DFT results

compound & space group & system & theory & surface energy σ [J/m²] \\
\hline
Ge4 La3 Ru4 & No. 139 & (001) face & r²SCAN & 0.42 \\